monoclinic Cu₂CdSiSSe₃ [Cm, no. 8] by PET-OMAD-S (machine-learned potential) => heat of formation -0.41 eV per atom